## short-circuited Ru(0001)/Hf₀.₅Zr₀.₅O₂(111)/Ru(0001) capacitor with a polar Pca2_1 film, 6 cation planes thick, ordered alloy, hcp Ru strained to fit the film, abrupt single-domain model, polarization counted from cubic fluorite, with 1/2 O added and 1/2 H added for each outermost cation at its top interface, polarized away from the top interface
r2SCAN+rVV10 results
remark: not checked against measurements
shift of the top interface's electron barrier from the stoichiometric interface's: 0.52 eV

## short-circuited Mo(110)/Hf₀.₅Zr₀.₅O₂(001)/Mo(110) capacitor with a polar Pca2_1 film, 8 cation planes thick, ordered alloy, bcc Mo strained to fit the film, abrupt single-domain model, polarization counted from cubic fluorite, with Y in place of all the outermost cations and 1/2 O removed for each outermost cation at its top interface, polarized away from the top interface
RPBE on r2SCAN+rVV10 geometries results
remark: not checked against measurements
shift of the top interface's electron barrier from the stoichiometric interface's: 1.35 eV